Computed values

| Formula | Symmetry | Method | Remark | Result | observed |
|---|---|---|---|---|---|
| Sc(0001) contact to 1L GaSe | - | r²SCAN+rVV10 with HSE06 band edges | the sheet didn't stay whole; this method failed a lab check: a barrier's change between two contacts, against spectra | n-type Schottky barrier height 1.55 eV; p-type Schottky barrier height 1.44 eV | - |
| Pn-3m Cu2O(110) on R-3m KPrS2(10-14) | - | r²SCAN+rVV10 | - | work of separation (WoS) 1.43 J/m2; minimum interfacial distance 2.08 Å; dipole potential step across the interface 0.619 eV | - |
| I-42d CuInS2(110) on P21/m ZrSe3(001) | - | r²SCAN+rVV10 | - | work of separation (WoS) 0.381 J/m2; minimum interfacial distance 2.89 Å; dipole potential step across the interface 0.0716 eV | - |
| P4/mbm Hf<sub>3</sub>Si<sub>2</sub>(110) deposited on I-42d AgAlSe<sub>2</sub>(101) | - | r²SCAN+rVV10 | - | minimum interfacial distance 2.57 Å; dipole potential step across the interface 0.107 eV | - |
| Cu<sub>2</sub>BaS<sub>2</sub> | #141 | r2SCAN meta-GGA | - | E<sub>form</sub> -1.08 eV/atom | - |
| aluminum in nickel at 600 K | - | r2SCAN meta-GGA | - | free energy change per solute atom on segregation from the bulk to grain boundaries -0.141 eV; segregation energy at the most favorable site -0.189 eV; change in crystal volume due to one solute atom 1.79 Å^3 | - |
| W(110) on ZrSiO4(100) (zircon structure) | - | r²SCAN+rVV10 | this method failed a lab check: a work of adhesion's change between two substrates | interfacial cleavage energy 1.22 J/m2; adhesion work (no more than twice the surface energy of the metal) 1.22 J/m2; Young's contact angle 133 degrees | - |
| I4<sub>1</sub>md TaP(103) deposited on R-3m Bi<sub>2</sub>Te<sub>3</sub>(0001) | - | r²SCAN+rVV10 | - | minimum interfacial distance 2.98 Å; dipole potential step across the interface 0.498 eV | - |
| I41/amd Mo2N(001) on P63/mmc GaS(0001) | - | r²SCAN+rVV10 with HSE06 band edges | this method failed a lab check: a barrier's change between two metals on one substrate | n-type Schottky barrier height 0.372 eV; p-type Schottky barrier height 1.91 eV | - |
| GeBi2Te4 on PtSTe | - | r²SCAN+rVV10 with HSE06 band edges | this method failed a lab check: barrier for holes | valence band offset E<sub>v</sub>(bottom layer) − E<sub>v</sub>(top layer) 0.306 eV | - |
| Pm-3m NiAl(110)/F-43m GaAs(110) | - | r²SCAN+rVV10 with HSE06 band edges | this method failed a lab check: a barrier's change between two metals on one substrate | n-type Schottky barrier height 0.633 eV; p-type Schottky barrier height 0.672 eV | NiAl on GaAs: Schottky barrier for electrons = 0.73 eV (n-type) |
| Sr<sub>3</sub>Ru electrode on a-HfO<sub>2</sub> | - | r²SCAN with HSE06 band edges | a learned potential made the glass; doubtful | p-type Schottky barrier height 4.66 eV | - |